| crystal | space group | system | functional | remark | result | experiment |
|---|---|---|---|---|---|---|
| Sr2BiIn3O8 | R3m | - | r²SCAN | - | elastic constant (C11) 159 GPa; elastic constant (C12) 87.3 GPa; elastic constant (C13) 65.5 GPa; elastic constant (C33) 138 GPa; elastic constant (C44) 17.9 GPa; elastic constant (C14) 2.6 GPa | - |
| orthorhombic Ba2 N3 V1 | Cmce, #64 | - | r²SCAN | - | energy above hull 0.0 meV/atom; cohesive energy 5.15 eV/atom; density 5.51 g/cm³ | - |
| Ba6Re2ON6 | R-3 | at 300 K | r²SCAN | - | median free path (heat carriers) 23 nm; median speed (heat carriers) 1.9 km/s; median lifetime (heat carriers) 10 ps | - |
| HfTiS4 | P2/m | electrons | r2SCAN + SOC | The undoped crystal's own electrons and holes change the coefficient by 10 μV/K or more up to 10¹⁹ per cm³ at 600 K and up to 10²⁰ at 900 K, and the second set's often at heavier doping and lower temperature too. Those values, of which some even have their sign reversed, hang on the gap, and on giving electrons and holes the same relaxation time. r2SCAN usually makes a gap too narrow. HSE06 gives these bands a gap of 1.08 eV | highest power factor over relaxation time (with a coefficient of at least 100 microvolt per K, 300 K) 19 ×10¹⁰ W/(m K² s) | - |
| B1 holmium mononitride | - | - | HSE | - | electronic permittivity 8.52; refractive index 2.92; birefringence 0.000; reflectance below the gap 0.240; electronic polarisability 4.87 Å³ per formula unit | - |
| rhombohedral Cs4 F12 Fe2 K1 Li1 | R-3m, #166 | - | r2SCAN+U | - | nearest neighbours (Fe–F) 1.92 Å; nearest neighbours (Li–F) 2.03 Å; nearest neighbours (K–F) 2.54 Å; nearest neighbours (Cs–F) 3.16 Å | - |
| ZnPtTeO6 | P-31c | electrons | r2SCAN + SOC | - | Seebeck coefficient at 600 K (doping 1e+18 per cm³) -473 μV/K; Seebeck coefficient at 600 K (doping 1e+19 per cm³) -280 μV/K; Seebeck coefficient at 600 K (doping 1e+20 per cm³) -129 μV/K; Seebeck coefficient at 600 K (doping 1e+21 per cm³) -86 μV/K | - |
| monoclinic Ca2 N8 Si5 | Cc, #9 | - | r²SCAN | - | elastic constant (C11) 328 GPa; elastic constant (C12) 128 GPa; elastic constant (C13) 105 GPa; elastic constant (C22) 322 GPa; elastic constant (C23) 100 GPa; elastic constant (C33) 276 GPa | - |
| CsFe2F6 | Pnma | - | r2SCAN+U | - | rms displacement at 298 K (Cs, a) 0.151 Å; rms displacement at 298 K (Cs, b) 0.170 Å; rms displacement at 298 K (Cs, c) 0.152 Å; rms displacement at 298 K (Fe, a) 0.096 Å; rms displacement at 298 K (Fe, b) 0.087 Å; rms displacement at 298 K (Fe, c) 0.092 Å | - |
| tetragonal La1 Pt2 Zn2 | I4/mmm, #139 | - | r²SCAN | - | resistivity rise at 300 K 0.34 % per K; resistivity at 77 K 4.4 μΩ cm; resistivity of 8nm wire along best of three axes at 300 K 30 μΩ cm; current weighted mean free path at 300 K 7.0 nm; Drude lifetime at 300 K 8.9 fs; electronic thermal conductivity by Wiedemann Franz at 300 K 37 W/(m K) | - |
| rhombohedral calcium zirconium oxide (CaZrO<sub>3</sub>) | R-3, #148 | - | r²SCAN | - | static permittivity 14 | CaZrO3 (perovskite, Pnma): static permittivity = 28 (ceramic) |
| LaPO4 | P21/c | - | r²SCAN | - | electronic permittivity 3.34; ionic permittivity 8.70; refractive index 1.83; birefringence 0.059; reflectance below the gap 0.086; electronic polarisability 8.08 Å³ per formula unit | refractive index = 1.84 (monazite, at 589 nm, greatest principal value) |
| Zn2InPN4 | Pmn21 | - | r²SCAN | - | volume 12 Å³ per atom | - |
| BaYAgTe2S | Cmcm | at 300 K | r2SCAN+rVV10 | - | frequency below which heat is carried in 100 nm grains (50%) 43 cm-1; frequency below which heat is carried in 100 nm grains (90%) 106 cm-1 | - |
| rhombohedral Ag3 Bi2 Cs1 K2 | R-3m, #166 | - | r2SCAN+rVV10 | - | rms displacement at 298 K (Cs, c) 0.179 Å; rms displacement at 298 K (Cs, perpendicular to c) 0.151 Å; rms displacement at 298 K (K, c) 0.179 Å; rms displacement at 298 K (K, perpendicular to c) 0.156 Å; rms displacement at 298 K (Ag, c) 0.153 Å; rms displacement at 298 K (Ag, perpendicular to c) 0.167 Å | - |
| hexagonal Ca5 F1 P3 | P6<sub>3</sub>/mcm, #193 | electrons in the conduction band | r2SCAN + SOC | The undoped crystal's own electrons and holes change the coefficient by 10 μV/K or more up to 10¹⁸ per cm³ at 900 K, and the second set's often at heavier doping and lower temperature too. Those values hang on the gap, and on giving electrons and holes the same relaxation time. r2SCAN usually makes a gap too narrow. HSE06 gives these bands a gap of 1.33 eV | Seebeck coefficient at 300 K (doping 1e+18 per cm³) -638 μV/K; Seebeck coefficient at 300 K (doping 1e+19 per cm³) -440 μV/K; Seebeck coefficient at 300 K (doping 1e+20 per cm³) -246 μV/K; Seebeck coefficient at 300 K (doping 1e+21 per cm³) -73 μV/K | - |